{"compound": "Rb2LaBiS4", "space_group": "P2/m", "method": "SG4", "remark": "doubtful: it includes the strain energy of another functional's geometry", "ΔE_f [eV/atom]": -1.3}
{"compound": "TiPdNiAl", "space_group": "F-43m, #216", "method": "OFR2", "ΔE_f [eV/atom]": -0.7}